DFT results

Compound; Space group; Method; Maximum ρλ over the transport axes [×10⁻¹⁶ Ω m²]; Current spin polarisation P [%]
Hg2USe2; C2/m; r²SCAN+rVV10; 88.8; 25